DFT results

Crystal, Symmetry, Functional, Remark, Energy of mixing from PbSe and SnSe in the Fm-3m structure [meV/atom]
SnPbSe2, P4/mmm, GGA-PBE, doubtful: it includes the strain energy of another functional's geometry, 6.775
SnPb3Se4, Pm-3m, r²SCAN, doubtful: the cell and its end members may not have kept one structure, 5.737
Sn3PbSe4, Pm-3m, LDA, -, 2.889